Calculated properties

wurtzite SiGe in P63mc, (11-20) surface, 7.9 Å film, hydrogen-capped by DFT (PBEsol) (remark: doubtful: it includes the strain energy of another functional's geometry) → surface energy γ relative to the bulk crystal and gas-phase H2 0.261 J m⁻²
Zr2Ge2PCl in P4mm, point defect Se_P, 1/4 substitution by AM05 (remark: doubtful: it includes the strain energy of another functional's geometry) → substitution energy -0.58 eV
Ga3AlP2As2 in R3m, neutral point defect V_P (site 2 of 2), relative to the pure elements, supercell of 32 atoms by DFT (PBE) → E_form 3.01 eV
marcasite-type OsP2 in Pnnm, neutral Os-on-P antisite, 24-atom cell by HSE06 hybrid DFT (remark: doubtful: the moment doesn't fit the electron count, so bands are partly filled on this k-mesh) → calculated energy gap between occupied and unoccupied states 0.000 eV, M_tot per cell 1.25 μB, largest local spin magnetic moment μ_spin 0.942 μB
ilmenite NiTiO3 in R-3 by LDA+U → largest local spin magnetic moment μ_spin 1.685 μB; vs experiment: ordered moment = 2.2 μB (trigonal, for Ni, 4.2 K)
SnSi2Ge3 in Cmc21 by PET-MAD-S 1.6 (machine-learned potential) → compression modulus 68 GPa
RbAlO2 in Pna21, (100) surface, 8.5 Å film by HSE06@PBE → calculated minimum direct band gap 3.741 eV
zinc-blende AlP in F-43m, (110) surface, 11.6 Å film by HSE06 hybrid DFT → calculated minimum direct band gap 2.413 eV; vs experiment: bulk AlP (F-43m): smallest direct gap = 3.6 eV (298 K)
Na2Mn3O7 in P-1 by PBE+rVV10L → largest local spin magnetic moment μ_spin 2.730 μB
InGaPAs in Cm by DFT (PBEsol) → E_form -0.23 eV per atom
NaYS2 in R-3m by DFT (PBEsol) (remark: doubtful) → effective mass of electrons 0.52 m₀
Ga2TeSe, sheet by DFT (PBE) → calculated energy band gap 1.47 eV
ZnTiO2Cl2, point defect Br_Cl (next to 2 Ti) in a sheet, 1/8 substitution by HSE03 (remark: doubtful) → ionization energy 8.24 eV
Ta6Ni16Si7 in Fm-3m, Ge substituting for Si (site 1 of 2), 1 in 7 by DFT (PBE) → density of states N(E) averaged over approximately E_F ± 0.4 eV 0.643 states/eV per atom
GeSi8C3 in P3m1, neutral point defect V_Si (site 6 of 8), cell size N_atoms = 36 by PBE+D3 → density of states N(E) averaged over approximately E_F ± 0.4 eV 0.166 states/eV per atom
VTaC2 in P4/mmm, neutral point defect Vac_C (next to 4 Ta and 2 V), relative to the pure elements, supercell of 32 atoms by PET-MAD-S 1.6 (machine-learned potential) → E_form 0.70 eV